Simulation summary

At the HSE06-D3(BJ)//r2SCAN+rVV10 level, the etch step (*Si)2(*SiCl)SiCl + H2O(g) → (*Si)2SiCl(OH) + *SiHCl (H2O breaking the Si-Si dimer bond) on (2×1)-reconstructed Si(100) surface with each dimer atom capped by a single Cl (1.18 nm² slab model) (remark: r2SCAN+rVV10 missed its lab check on barriers) shows an intrinsic activation barrier (referenced to the adsorbed reactants) of 1.33 eV, a TS energy relative to isolated reactants of 1.26 eV, a back-reaction barrier of 1.40 eV and a largest energy rise from any state to a later one on the reaction profile (overall barrier) of 1.33 eV.